With HSE, we obtain for RbCN (space group Pmmn, #59) a crystal density of 2.297 g/cm3, an avg. NN distance r_NN of 1.790 Å, a cell length a of 4.509 Å, a unit-cell edge length b of 6.506 Å, a cell parameter along the c axis of 5.494 Å and an average distance from the Rb site to its 8 nearest neighbors of 3.216 Å. As measured, RbCN (Fm-3m) has a density of 2.3 g/cm³.
Calculations on BaCaAu2Ag2 (space group P-3m1, #164) (at 8 GPa) with DFT-LDA yield a calculated band-gap energy of 0.00 eV.
With MS1, we obtain for Sr2MnO2Cl2 (space group I4/mmm, #139) (-0.8% axial strain in the [001] direction) a maximum local spin moment of 4.484 μB.
With HSE, we obtain for MoP (space group P-6m2, #187) ([11-20], [0001] shear strain component = +1.2%) a wavenumber of the lowest-lying optical phonon at the Brillouin zone centre (negative if imaginary) of 409.9 1/cm.
Calculations on Cs2YAgBr6 (space group Fm-3m, #225) with HSE yield a mean atomic volume of 36.4 Å³ per atom.
With r²SCAN, we obtain for Sr2ZnI6 (space group C2/m, #12) (remark: doubtful: it includes the strain energy of another functional's geometry) a formation energy of -1.62 eV per atom.
Calculations on BaCaAg2As2 (space group P-3m1, #164) (+2% isotropic strain within the (11-20) plane) with r²SCAN (remark: without LO-TO splitting) yield a maximum zone-center phonon frequency (no LO-TO splitting) of 191 1/cm.
With r²SCAN, we obtain for LiSc2NbO6 (space group R3, #146) a wavenumber of the lowest-lying optical phonon at the Brillouin zone centre (negative if imaginary) of 167.2 1/cm.
With SevenNet-0 (machine-learned potential), we obtain for TaAsO5 (space group P4/nmm, #129) a compression modulus of 119 GPa.
Calculations on RbBa2TaO5 (space group Immm, #71) (-1.6% isotropic strain within the (010) plane) with SevenNet-l3i5+D3(BJ) (machine-learned potential) yield a strain energy of 5.643 meV atom⁻¹ and a mean biaxial stress (tension positive) of -3.200 GPa.
With PET-OMat-S (machine-learned potential), we obtain for Ge2Sn7C (space group R3m, #160) a wavenumber of the lowest-lying optical phonon at the Brillouin zone centre (negative if imaginary) of 26.33 1/cm.
Calculations on ScTaN2O (space group Ima2) with HSE yield a calculated band-gap energy of 1.86 eV.
Calculations on Li2AgAuS2 (space group C2/m, #12) with rev-vdW-DF2 (remark: doubtful: it includes the strain energy of another functional's geometry) yield a ΔH_mix relative to LiAgS (Cmme) and LiAuS (Cmme) of -12.59 meV atom⁻¹.
Calculations on Sr2HgO2Br2 (space group C2/m) with r²SCAN+D3(BJ) yield an electron band mass of 0.49 m_e.
With r²SCAN, we obtain for GaAs (space group I4mm, #107) an ab-plane ρ × λ of 8.922 10⁻¹⁶ Ω m² and a ρ_0 × λ (∥ c) of 26.19 10⁻¹⁶ Ω m².
With r²SCAN+D3(BJ), we obtain for SbAsTe3 (space group Cm, #8) a wavenumber of the lowest-lying optical phonon at the Brillouin zone centre (negative if imaginary) of 31.18 1/cm.
Calculations on RbKAlF5 (space group Pmmm, #47) with r²SCAN+D3(BJ) (remark: without LO-TO splitting) yield a maximum zone-center phonon frequency (no LO-TO splitting) of 638 1/cm.
With GGA-PBEsol, we obtain for TiVCr4 (space group F-43m) a formation energy of -0.04 eV per atom.
Calculations on MgCdHgS3 (space group Cm) with r²SCAN yield a formation energy of -0.90 eV per atom.
With MACE-MPA-0 (machine-learned potential), we obtain for Ti4Fe (space group I4/m, #87) (at 6 GPa) a wavenumber of the lowest-lying optical phonon at the Brillouin zone centre (negative if imaginary) of 91.15 1/cm.
With HSE, we obtain for CuAg3Si2Se6 (space group P1, #1) (at 1 GPa) (remark: without LO-TO splitting) a maximum zone-center phonon frequency (no LO-TO splitting) of 469 1/cm.
Calculations on K2BaW2O8 (space group R-3m, #166) with optB86b-vdW (remark: doubtful) yield a harmonic mean of the directional hole effective masses of 4.531 m_e.
With HSE, we obtain for Mg4P2O (space group I4/mmm) (remark: without LO-TO splitting) a maximum zone-center phonon frequency (no LO-TO splitting) of 576 1/cm.
With TM, we obtain for MnFe2Co3 (space group P4/mmm, #123) a magnetic moment of 2.31 μ_B/atom.
Calculations on MnFeAl (space group Fmm2) with rev-vdW-DF2 yield a density of electronic states g(E) within roughly 0.4 eV on either side of the Fermi level of 1.157 states/eV per atom, a spin polarization ratio near the Fermi energy of 10.79 % and a maximum local spin moment of 0.269 μB.
Calculations on Ta2AsP (space group Pmc21) (on the lattice of Mo2AsP) with r²SCAN yield a density of electronic states g(E) within roughly 0.2 eV on either side of the Fermi level of 0.269 states/eV per atom.
Calculations on Ca4ZnO5 (space group I4, #79) with rigid-ion Morse (force field) yield a c44 of 50.54 GPa, a Voigt-Reuss-Hill Poisson ratio ν_VRH of 0.261, a polycrystalline longitudinal sound velocity of 7.268 km s⁻¹, a transverse sound velocity v_t of the polycrystalline aggregate of 4.131 km s⁻¹ and a θ_D from elastic constants of 583.8 K.
With GW (G₀W₀@HSE06), we obtain for K2ZnZrS4 (space group P2/m) a calculated smallest valence-to-conduction band gap at the same k-point of 2.375 eV.
With HISS, we obtain for RuSn2 (space group I4/mcm, #140) (+1% isotropic strain within the (110) plane) a density of electronic states g(E) within roughly 0.2 eV on either side of the Fermi level of 0.426 states/eV per atom, a strain energy of 3.231 meV atom⁻¹ and a mean biaxial stress (tension positive) of 2.745 GPa.
Calculations on AgCr2BiCl8 (space group I422, #97) with r²SCAN (remark: not the ground state) yield a mean atomic volume of 23.6 Å³ per atom.
With HSE, we obtain for In3Ga2N5 (space group R3m, #160) a formation energy of -0.09 eV per atom.
Calculations on Cs2NaP (space group P63/mmc, #194) with vdW-DF3-opt2 (remark: doubtful) yield a maximum zone-centre phonon frequency ω_max of the modelled cell of 183.8 1/cm.